tetragonal PbCdHg2Se4 [I-42m, no. 121]; DFT (PBEsol); speed of sound (shear waves, polycrystal): 0.835 km/s; Debye temperature from elastic constants: 90.09 K